Computed values

Within r²SCAN, CuF$_6$GaRb (space group C2) is found to have an effective hole mass parallel to a of 14 m_e.